First-principles data

Al$_2$As$_3$In$_2$Sb in Pmm2 by DFT-r2SCAN → orientationally averaged effective hole mass (harmonic average) 0.150 mₑ